Within PBE, AgGaRe$_{2}$ in P4/mmm, tetragonal (at a pressure of 4 GPa) is found to have a density of states N(E) averaged over approximately E$_{F}$ ± 0.2 eV of 0.848 states/eV per atom and an average Fermi velocity of 4.435 10⁵ m/s. Within r2SCAN, hexagonal close-packed cadmium is found to have a density of states N(E) averaged over approximately E$_{F}$ ± 0.2 eV of 0.264 states/eV per atom. Br$_{2}$SeSi in C2/m, monoclinic (using the SiTeBr$_{2}$ cell parameters) was studied in LDA, where its density of states N(E) averaged over approximately E$_{F}$ ± 0.2 eV equals 0.284 states/eV per atom. Within PBE, B2 RuTi in Pm-3m is found to have a density of states N(E) averaged over approximately E$_{F}$ ± 0.2 eV of 0.265 states/eV per atom and an average Fermi velocity of 6.583 10⁵ m/s. Within PBE, Ga$_{4}$Mo$_{3}$Ti$_{3}$ in Amm2, orthorhombic is found to have a density of states N(E) averaged over approximately E$_{F}$ ± 0.2 eV of 0.422 states/eV per atom. Within PBE, BaPt$_{5}$ in P6/mmm, hexagonal is found to have a density of states N(E) averaged over approximately E$_{F}$ ± 0.2 eV of 0.655 states/eV per atom. Within PBE, CrN$_{2}$W in P$\bar{6}$m2, hexagonal ((0001)-plane biaxial strain: -1.5%, cell clamped out of plane) is found to have a density of states N(E) averaged over approximately E$_{F}$ ± 0.2 eV of 0.758 states/eV per atom, an average Fermi velocity of 3.626 10⁵ m/s and a maximum atom-resolved spin moment of 0.000 μB. h-Al$_{2}$Ti was studied in PBE, where its density of states N(E) averaged over approximately E$_{F}$ ± 0.2 eV equals 0.433 states/eV per atom.